Computed values

C12H9ClMnN8 in P-1 / r²SCAN+rVV10 / number of 3d electrons per manganese atom in filled states 5.2 / VBM-referenced center of mass of the occupied Mn 3d partial DOS -2.14 eV / number of 2p electrons per carbon atom in filled states 2.6 / VBM-referenced center of mass of the occupied C 2p partial DOS -6.17 eV / number of 2p electrons per nitrogen atom in filled states 3.3 / VBM-referenced center of mass of the occupied N 2p partial DOS -5.57 eV
MnPt3 in I4/mmm / DFT (r2SCAN) / density of states at the Fermi energy 1.07 per eV per atom
Nd2Re3Si5 in P4/mnc / DFT (r2SCAN) / maximum ρλ over the transport axes 94.8 ×10⁻¹⁶ Ω m²
Cs4F6Mn in R-3c / r²SCAN+U / opposite-spin valence band edge below the VBM 2.45 eV / fully spin-polarised energy range at the bottom of the conduction band 0.11 eV